Calculated properties

compound & space group & case & theory & result \\
\hline
Rb2Ge2O5 & R32 & gap: G0W0 & G0W0 from r²SCAN & calculated minimum direct G0W0 band gap without excitonic effects 6.41 eV \\
NaY2AgS4 & P2/m & - & hybrid DFT (HSE06) & calculated energy band gap 2.85 eV \\